DFT results

Crystal	Symmetry	System	Theory	Result
CsReCl6	R-3m, no. 166	under 3 GPa pressure	LDA	net spin moment 0.25 μB per atom
V8Au	I4/mmm, no. 139	+2% [001] uniaxial strain	SCAN+rVV10	DOS near EF (about ±0.2 eV) 0.958 states/eV per atom
Ti3Pt3Ge2Si	Imm2, no. 44	-0.8% (001) biaxial strain	GGA-PBEsol	hole effective mass (harmonic mean over directions) 0.705 mₑ; strain energy per atom 1.439 meV atom⁻¹; average in-plane normal stress (+ tensile, − compressive) -1.593 GPa
Zr2V2B3	C2/m, no. 12	+2% (010) biaxial strain	MACE-MPA-0 (machine-learned potential)	strain energy per atom 8.640 meV atom⁻¹; average in-plane normal stress (+ tensile, − compressive) 4.919 GPa